DFT results

We ran PBE0-D3(BJ)//ωB97X-D3(BJ) on the gas-phase dissociative electron attachment e⁻ + GaMe2(nPr) → GaMe(nPr)⁻ + CH3 (remark: not checked against measurements) and found that its thermochemical threshold at 0 K is 2.19 eV. When the gas-phase dissociative ionization e⁻ + NHSiMe3 → (CH3)2SiNH⁺ + CH3 + 2 e⁻ (parent molecule: trimethylsilylaminyl radical) is calculated with B2GP-PLYP-D3(BJ)//ωB97X-D3(BJ) (remark: not checked against measurements), the thermochemical threshold at 0 K is 9.97 eV. We ran ωB97M-V//ωB97X-D3(BJ) on the gas-phase dissociative ionization e⁻ + Hf(NEtMe)4 → Hf(NEtMe)3 + NEtMe⁺ (rearranged) + 2 e⁻ (remark: not checked against measurements) and found that its thermochemical threshold at 0 K is 9.36 eV. When the gas-phase dissociative electron attachment e⁻ + BH(OEt) → B(OEt) + H⁻ is calculated with CCSD(T)//ωB97X-D3(BJ) (remark: not checked against measurements), the thermochemical threshold at 0 K is 1.57 eV. When the gas-phase dissociative electron attachment e⁻ + Sn(iPr)(NMe2)3 → Sn(NMe2)3⁻ + iPr is calculated with ωB97M-V//ωB97X-D3(BJ) (remark: not checked against measurements), the thermochemical threshold at 0 K is 0.09 eV. We ran r²SCAN-D4//ωB97X-D3(BJ) on the gas-phase dissociative ionization e⁻ + SnF4(thf) → SnF4 + THF⁺ + 2 e⁻ (thf: tetrahydrofuran) (remark: not checked against measurements) and found that its thermochemical threshold at 0 K is 10.02 eV. We ran r²SCAN-D4//ωB97X-D3(BJ) on the gas-phase dissociative electron attachment e⁻ + LaOBr → LaBr⁻ + O (remark: not checked against measurements) and found that its thermochemical threshold at 0 K is 6.74 eV. We ran PBE0-D3(BJ)//ωB97X-D3(BJ) on the gas-phase dissociative electron attachment e⁻ + ZrMeCl3 → ZrMeCl2 + Cl⁻ (remark: not checked against measurements) and found that its thermochemical threshold at 0 K is 1.56 eV. When the gas-phase dissociative ionization e⁻ + NiMe → Ni + CH3⁺ + 2 e⁻ is calculated with B2GP-PLYP-D3(BJ)//ωB97X-D3(BJ) (remark: not checked against measurements; the double hybrid and the other functionals disagree; spin-contaminated), the thermochemical threshold at 0 K is 11.41 eV. When the loss of H⁻ from BH(OH)2 on gas-phase electron attachment to leave neutral B(OH)2 is calculated with ωB97M-V//ωB97X-D3(BJ) (remark: not checked against measurements), the thermochemical threshold at 0 K is 3.79 eV. When dissociative electron ionisation of an isolated Rh(CO)(PF3) molecule into Rh(PF3)⁺, neutral CO and 2 outgoing electrons is calculated with PBE0-D3(BJ)//ωB97X-D3(BJ) (remark: not checked against measurements), the thermochemical threshold at 0 K is 9.36 eV. When the gas-phase dissociative electron attachment e⁻ + SiH3(SiMe3) → SiH2(SiMe3) + H⁻ is calculated with B2GP-PLYP-D3(BJ)//ωB97X-D3(BJ) (remark: not checked against measurements), the thermochemical threshold at 0 K is 3.15 eV.